Calculated properties

- Ca4Zr3O10 (I4/mmm): mBEEF hole effective mass m_h* harmonically averaged over directions 1.528 m₀